Simulation summary

orthorhombic RbInBr2 in Pnma, No. 62; G0W0 from r2SCAN; theoretical difference between the direct and fundamental G0W0 band gaps without excitonic effects 0.32 eV
RbCaH3 in Pm-3m; G0W0 from r2SCAN; theoretical difference between the direct and fundamental G0W0 band gaps without excitonic effects 0.00 eV
trigonal RbSc(SeO4)2 in P-3, No. 147; G0W0 from r2SCAN; theoretical difference between the direct and fundamental G0W0 band gaps without excitonic effects 0.09 eV
ussingite (Na2AlSi3O8(OH)); G0W0 from r2SCAN; theoretical difference between the direct and fundamental G0W0 band gaps without excitonic effects 0.02 eV
hexagonal K2Si4O9 in P6_3/m, No. 176; G0W0 from r2SCAN; theoretical difference between the direct and fundamental G0W0 band gaps without excitonic effects 0.37 eV
orthorhombic Cs2Pt3S4 in Fmmm, No. 69; G0W0 from r2SCAN; theoretical difference between the direct and fundamental G0W0 band gaps without excitonic effects 0.08 eV
monoclinic MgAl2H8 in C2/m, No. 12; G0W0 from r2SCAN; theoretical difference between the direct and fundamental G0W0 band gaps without excitonic effects 0.27 eV
rhombohedral Al2Mo3O12 in R-3c, No. 167; G0W0 from r2SCAN; theoretical difference between the direct and fundamental G0W0 band gaps without excitonic effects 0.04 eV
rhombohedral K4SeS2 in R-3m, No. 166; G0W0 from r2SCAN; theoretical difference between the direct and fundamental G0W0 band gaps without excitonic effects 0.00 eV
tetragonal MgP2H4 in P-4m2, No. 115; G0W0 from r2SCAN; theoretical difference between the direct and fundamental G0W0 band gaps without excitonic effects 0.19 eV
MgSi(OH)6 in P21; G0W0 from r2SCAN; theoretical difference between the direct and fundamental G0W0 band gaps without excitonic effects 0.11 eV
monoclinic K2HfS3 in C2/m, No. 12; G0W0 from r2SCAN; theoretical difference between the direct and fundamental G0W0 band gaps without excitonic effects 0.09 eV
triclinic Cu2SnBr6 in P-1, No. 2; G0W0 from r2SCAN; theoretical difference between the direct and fundamental G0W0 band gaps without excitonic effects 0.02 eV
BaMgAsH in P31m; G0W0 from r2SCAN; theoretical difference between the direct and fundamental G0W0 band gaps without excitonic effects 0.33 eV
orthorhombic BaSi6ON8 in Imm2, No. 44; G0W0 from r2SCAN; theoretical difference between the direct and fundamental G0W0 band gaps without excitonic effects 0.09 eV
tetragonal CsNa2TaS4 in I-42m, No. 121; G0W0 from r2SCAN; theoretical difference between the direct and fundamental G0W0 band gaps without excitonic effects 0.00 eV
tetragonal NaAlS2 in I-42d, No. 122; G0W0 from r2SCAN; theoretical difference between the direct and fundamental G0W0 band gaps without excitonic effects 0.00 eV
KMgBr3 in R3m; G0W0 from r2SCAN; theoretical difference between the direct and fundamental G0W0 band gaps without excitonic effects 0.21 eV
cubic Ba2ZrSnO6 in Fm-3m, No. 225; G0W0 from r2SCAN; theoretical difference between the direct and fundamental G0W0 band gaps without excitonic effects 0.06 eV
CdI2-type MgBr2; G0W0 from r2SCAN; theoretical difference between the direct and fundamental G0W0 band gaps without excitonic effects 0.00 eV
cubic Rb2KInH6 in Fm-3m, No. 225; G0W0 from r2SCAN; theoretical difference between the direct and fundamental G0W0 band gaps without excitonic effects 0.32 eV
monoclinic Li2ZrO3; G0W0 from r2SCAN; theoretical difference between the direct and fundamental G0W0 band gaps without excitonic effects 0.02 eV
scheelite-type NaIO4; G0W0 from r2SCAN; theoretical difference between the direct and fundamental G0W0 band gaps without excitonic effects 0.02 eV
Ca2SeCl2 in P-3m1; G0W0 from r2SCAN; theoretical difference between the direct and fundamental G0W0 band gaps without excitonic effects 0.56 eV
zinc-blende ZnSe in F-43m; G0W0 from r2SCAN; theoretical difference between the direct and fundamental G0W0 band gaps without excitonic effects 0.00 eV
Rb2Ac2SeS3 in Pm; G0W0 from r2SCAN; theoretical difference between the direct and fundamental G0W0 band gaps without excitonic effects 0.00 eV
monoclinic Cs3PO4 in P2_1/m, No. 11; G0W0 from r2SCAN; theoretical difference between the direct and fundamental G0W0 band gaps without excitonic effects 0.00 eV
elpasolite K2NaAlH6; G0W0 from r2SCAN; theoretical difference between the direct and fundamental G0W0 band gaps without excitonic effects 0.43 eV
monoclinic Na2SrMg(PO4)2 in P2_1/c, No. 14; G0W0 from r2SCAN; theoretical difference between the direct and fundamental G0W0 band gaps without excitonic effects 0.00 eV
cubic K2LiAlF6 in Fm-3m, No. 225; G0W0 from r2SCAN; theoretical difference between the direct and fundamental G0W0 band gaps without excitonic effects 0.00 eV
trigonal Na3Nb3O6(BO3)2 in P31m, No. 157; G0W0 from r2SCAN; theoretical difference between the direct and fundamental G0W0 band gaps without excitonic effects 0.19 eV
K2ZrSiO5 in P63/mmc; G0W0 from r2SCAN; theoretical difference between the direct and fundamental G0W0 band gaps without excitonic effects 0.00 eV